According to DFT (LDA), the (100) surface of Cs2PdHgCl6 (I4/mmm) (14.8 Å film) has an ionization potential (IP) of 6.1 eV.
According to SCAN+rVV10, a neutral magnesium antisite on the silicon site (Mg_{Si}) in a sheet of MgO6Si2Sn (30-site supercell) (remark: doubtful) has an ionization potential (IP) of 4.4 eV.
According to vdW-DF-cx, an ultrathin sheet of Mo3S10W2 (#8) (2-layer stack) (remark: doubtful) has an ionization potential (IP) of 5.5 eV.
Experimentally, CdS (phase not stated) has an ionisation energy of 7.26 eV (photothreshold). At the DFT (LDA) level, cadmium sulfide(100) surface (#136) (10.6 Å thick film) shows an ionization potential (IP) of 6.1 eV.